| Compound | Space group | Case | Functional | Remark | E_f [eV per atom] | measured |
|---|---|---|---|---|---|---|
| hexagonal Re1 S2 Se2 W1 | P-6m2, no. 187 | - | rev-vdW-DF2 | - | -0.52 | - |
| orthorhombic C2 Ta1 W1 | Pmm2, no. 25 | - | LAK | - | -0.14 | - |
| AlBNP | P-6m2 | - | PBE+D2 | - | -0.48 | - |
| tetragonal Br6 Cs1 K1 Pb2 | P4/mmm, no. 123 | - | DFT (PBEsol) | - | -1.34 | - |
| PbSiO4 | Pmn21 | - | DFT (PBE) | doubtful: it includes the strain energy of another functional's geometry | -1.44 | - |
| cubic PbZrO3 | Pm-3m | started as Pmmm | DFT (PBEsol) | - | -2.48 | - |
| tetragonal Ba1 H6 Li2 Sr1 | P4/mmm, no. 123 | - | PET-MAD-S 1.6 (machine-learned potential) | - | -0.60 | - |
| trigonal Ge3 Sn1 | P3m1, no. 156 | - | DFT (PBEsol) | - | 0.06 | - |
| tetragonal Br6 K2 Pb1 Sn1 | P4/mmm, no. 123 | - | r²SCAN+rVV10 | - | -1.44 | - |
| monoclinic Ru1 Si4 W1 | C2/m, no. 12 | - | DFT (PBE) | doubtful: it includes the strain energy of another functional's geometry | -0.27 | - |
| Sb2SSeTe | R3m | - | PBE+D3 | - | -0.26 | - |
| orthorhombic C2 Ta1 Zr1 | Pmm2, no. 25 | - | DFT (PBE) | - | -0.19 | - |
| PtInAl | F-43m | - | DFT (PBE) | - | -0.59 | - |
| HfZrCrN3 | P3m1 | - | DFT (PBEsol) | not the ground state | -1.49 | - |
| orthorhombic C1 Mo1 Si1 W1 | Pmm2, no. 25 | - | PET-OMAD-S (machine-learned potential) | - | -0.07 | - |
| IrCo2NiAl4 | Pmm2 | - | r2SCAN meta-GGA | doubtful: it includes the strain energy of another functional's geometry | -0.72 | - |
| orthorhombic Cd1 La1 Ni1 | Pnma, no. 62 | - | DFT (PBE) | - | -0.34 | - |
| tetragonal Au1 O2 Sb1 | P4mm, no. 99 | - | SevenNet-l3i5 (machine-learned potential) | - | -0.44 | - |
| orthorhombic Co2 Fe2 Ge2 Nd1 | Pnnm, no. 58 | - | DFT (PBE) | - | -0.31 | - |
| rhombohedral Be2 S3 Se2 Zn3 | R3m, no. 160 | - | r2SCAN meta-GGA | doubtful: it includes the strain energy of another functional's geometry | -0.94 | - |
| rhombohedral B2 N7 Sc5 | R3m, no. 160 | - | DFT-LDA | doubtful: it includes the strain energy of another functional's geometry | -1.35 | - |
| rhombohedral Al1 N5 Nb4 | R-3m, no. 166 | - | AM05 | doubtful: it includes the strain energy of another functional's geometry | -1.26 | - |
| Hg4SnSe4Te | R3m | - | PET-OMat-S (machine-learned potential) | - | -0.11 | - |
| tetragonal Ge1 O4 Zr1 | P4/nbm, no. 125 | - | MACE-MPA-0+D3(BJ) (machine-learned potential) | - | -2.73 | - |
| tetragonal Al1 N8 Sc5 Y2 | P4/mmm, no. 123 | - | r2SCAN meta-GGA | - | -1.91 | - |
| orthorhombic As1 Ni2 Si1 | Pmn2_1, no. 31 | - | DFT (PBE) | - | -0.35 | - |
| orthorhombic O3 Si1 Zn1 | Ibam, no. 72 | - | MACE-MPA-0 (machine-learned potential) | - | -2.40 | O3 Si1 Zn1 (phase not stated): formation enthalpy -1260 kJ/mol (298 K) |
| trigonal Al1 Ga1 In2 P4 | P3m1, no. 156 | - | r²SCAN+D3(BJ) | doubtful: it includes the strain energy of another functional's geometry | -0.44 | - |
| trigonal Cd2 Hg2 S3 Te1 | P3m1, no. 156 | - | MACE-MPA-0 (machine-learned potential) | - | -0.32 | - |
| cubic Ga1 La1 Se3 | Pm-3m, no. 221 | - | PET-OMAD-S (machine-learned potential) | - | -0.81 | - |
| orthorhombic In1 Nb1 O4 | Cmmm, no. 65 | - | DFT (PBEsol) | - | -2.30 | - |
| tetragonal Ba2 O6 Sn1 Zr1 | P4/mmm, no. 123 | - | SevenNet-0 (machine-learned potential) | - | -2.76 | - |